{"formula": "Li4PbSe2I2", "sg": "P4/mmm", "case": "+1.2% strain applied along the [100] axis", "xc": "PET-MAD-S 1.6 (machine-learned potential)", "energy relative to the unstrained structure [meV/atom]": 0.342, "uniaxial stress (+ tensile, − compressive) [GPa]": 0.335}
{"formula": "GeZrO4", "sg": "Cmmm", "expt.": "GeZrO4 (I41/a): bulk modulus = 238 GPa", "xc": "SevenNet-l3i5 (machine-learned potential)", "bulk modulus K [GPa]": 204}
{"formula": "Mo", "sg": "Fm-3m", "expt.": "Mo (Im-3m): band gap = 0 eV (a metal, no gap)", "xc": "LAK", "theoretical band-gap energy [eV]": 0.00}
{"formula": "PbCaNb2O6", "sg": "P4/mmm", "xc": "DFT (PBEsol)", "min. optical phonon freq. at Γ (imag. as negative) [cm^-1]": -78.01}
{"formula": "alpha-CsCl", "case": "biaxial ε_∥ = -1.5%, (001) plane", "expt.": "unstrained CsCl (CsCl structure, Pm-3m): density = 3.988 g/cm³ (298 K, X-ray density, X-ray diffraction)", "xc": "DFT (PBEsol)", "ρ_calc [g/cm^3]": 4.237, "mean distance to the closest neighbouring atom [Å]": 3.500, "shortest Cl nearest-neighbour distance [Å]": 3.500, "longest Cl–neighbour distance in the first coordination sphere [Å]": 3.500, "(001) out-of-plane strain [%]": 0.784}
{"formula": "Ga3AlAs4", "sg": "Cm", "case": "biaxial ε_∥ = +1%, (001) plane", "xc": "DFT (PBEsol)", "min. optical phonon freq. at Γ (imag. as negative) [cm^-1]": 61.03}
{"formula": "Pb3ZrO5", "sg": "I4/mcm", "xc": "SevenNet-l3i5 (machine-learned potential)", "min. optical phonon freq. at Γ (imag. as negative) [cm^-1]": -135.8}
{"formula": "Hf3Nb4C3N4", "sg": "Cm", "xc": "SevenNet-l3i5 (machine-learned potential)", "min. optical phonon freq. at Γ (imag. as negative) [cm^-1]": 82.62}
{"formula": "defect chalcopyrite HgGa2Se4", "case": "+1.5% strain applied along the [001] axis", "xc": "DFT (PBEsol)", "directional harmonic mean hole mass ⟨1/m_h*⟩⁻¹ [m_e]": 0.210, "energy relative to the unstrained structure [meV/atom]": 0.503, "uniaxial stress (+ tensile, − compressive) [GPa]": 0.470}
{"formula": "BaTi2O5", "sg": "C2/m", "case": "biaxial ε_∥ = +1.5%, (001) plane", "xc": "DFT (PBE)", "electron effective mass [m_e]": 0.92}
{"formula": "tetragonal CaCl2", "expt.": "CaCl2 (C35, Pnnm): density = 2.152 g/cm³", "xc": "r2SCAN meta-GGA", "lattice parameter a [Å]": 6.406, "unit cell dimension c [Å]": 4.170, "ρ_calc [g/cm^3]": 2.154, "mean distance to the closest neighbouring atom [Å]": 2.744}
{"formula": "ZrSi3O8", "sg": "Cmmm", "xc": "DFT (PBE)", "ρ_calc [g/cm^3]": 4.507, "mean distance to the closest neighbouring atom [Å]": 1.831, "lattice parameter a [Å]": 6.100, "unit cell dimension b [Å]": 6.367, "unit cell dimension c [Å]": 5.757, "mean distance between the silicon site and the 6 closest atoms [Å]": 1.840}
{"formula": "SnSiO4", "sg": "F-43m", "xc": "SevenNet-l3i5 (machine-learned potential)", "remark": "without LO-TO splitting", "highest Γ-point phonon frequency [cm^-1]": 1042}
{"formula": "Al3GaP4", "sg": "Cm", "case": "+3.6% strain applied along the [010] axis", "xc": "DFT-LDA", "theoretical band-gap energy [eV]": 1.15}
{"formula": "GeSb2Te4", "case": "ultrathin sheet", "xc": "revPBE", "remark": "doubtful", "VBM depth below vacuum [eV]": 5.10}
{"formula": "WMo3N4", "sg": "P-3m1", "case": "biaxial ε_∥ = +1%, (0001) plane", "xc": "DFT (PBEsol)", "density of states within about 0.2 eV of the Fermi energy [states/eV per atom]": 0.373, "energy relative to the unstrained structure [meV/atom]": 4.829, "half-trace of the in-plane stress tensor (compression negative) [GPa]": 7.304}
{"formula": "K2SbNbO6", "sg": "Pm", "case": "+1.5% [100]/[010] shear strain", "xc": "r2SCAN meta-GGA", "electron effective mass [m_e]": 0.27}
{"formula": "Bi2SeTe2", "sg": "R-3m", "expt.": "band gap = 0.3 eV (n-type)", "xc": "RPBE+D3", "remark": "doubtful: the gap is so narrow that the bands may be crossed or inverted", "theoretical E_g (direct) [eV]": 0.083}
{"formula": "zinc blende BP", "expt.": "band gap = 2.1 eV", "xc": "HSE06@PBE", "theoretical band-gap energy [eV]": 1.96}
{"formula": "Sn3SiO8", "sg": "Immm", "xc": "MACE-MPA-0 (machine-learned potential)", "min. optical phonon freq. at Γ (imag. as negative) [cm^-1]": 102.7}
{"formula": "CoIrAl2", "sg": "Fm-3m", "case": "using the LiIrAl2 cell parameters", "xc": "DFT (PBE)", "net magnetic moment μ [μB per atom]": 0.07}
{"formula": "Ga4As3P", "sg": "Cm", "xc": "PBE+D3+SOC", "directional harmonic mean hole mass ⟨1/m_h*⟩⁻¹ [m_e]": 0.129}
{"formula": "CoPtSi2Ge2", "sg": "R-3m", "xc": "DFT (PBE)", "remark": "doubtful: it includes the strain energy of another functional's geometry", "ΔH_f [eV per atom]": -0.30}
{"formula": "Sn2GeSi", "sg": "Pmm2", "xc": "DFT (PBE)", "average volume per atom [Å^3/atom]": 29.0}
{"formula": "Sr2CaCr6O12", "sg": "P-6", "xc": "PBE+U", "largest atomic spin magnetic moment [μB]": 2.990}
{"formula": "LaTi2SbO6", "sg": "Cm", "xc": "r2SCAN meta-GGA", "density of states within about 0.2 eV of the Fermi energy [states/eV per atom]": 0.106}
{"formula": "Mo2GeSi3", "sg": "Amm2", "case": "+0.8% uniaxial strain along [100]", "xc": "DFT (PBEsol)", "density of states within about 0.2 eV of the Fermi energy [states/eV per atom]": 0.096, "energy relative to the unstrained structure [meV/atom]": 1.100, "uniaxial stress (+ tensile, − compressive) [GPa]": 3.315}
{"formula": "HfTa2ZrSi4", "sg": "Pmm2", "case": "biaxial ε_∥ = -2%, (001) plane", "xc": "rev-vdW-DF2", "density of states within about 0.2 eV of the Fermi energy [states/eV per atom]": 0.657}
{"formula": "B3N2P", "sg": "Imm2", "case": "+3% [001]/[100] shear strain", "xc": "DFT (PBE)", "mean distance to the closest neighbouring atom [Å]": 1.645, "shortest B nearest-neighbour distance [Å]": 1.599, "longest B–neighbour distance in the first coordination sphere [Å]": 1.702}
{"formula": "BaSrTiO4", "sg": "I4mm", "xc": "GW (G0W0 from PBE)", "theoretical E_g (direct) [eV]": 3.806}
{"formula": "GaTaC2", "sg": "R3m", "xc": "MACE-MPA-0 (machine-learned potential)", "bulk modulus K [GPa]": 152}
{"formula": "Fe3Co2", "sg": "C2/m", "case": "+2% biaxial strain in (010), no Poisson relaxation", "xc": "PET-OMat-S (machine-learned potential)", "energy relative to the unstrained structure [meV/atom]": 10.89, "half-trace of the in-plane stress tensor (compression negative) [GPa]": 7.340}